Calculated properties

crystal  case  theory  nitrogen-14 hyperfine interaction tensor eigenvalue closest to zero [MHz]  nitrogen-14 hyperfine interaction tensor eigenvalue with the middle absolute value [MHz]  ¹⁴N hyperfine A-tensor eigenvalue with the largest absolute value [MHz]  core-polarization contribution to the ¹⁴N isotropic hyperfine coupling constant [MHz]
wurtzite GaN  Ga vacancy defect next to a Sn-on-Ga substitution, charge 0, spin 1, about Cs symmetry, nucleus: N with 2 Ga at 1.88 Å and 1 Sn at 1.98 Å, 3.39 Å from the atom with the most spin  HSE06  1.90  2.27  4.64  -0.89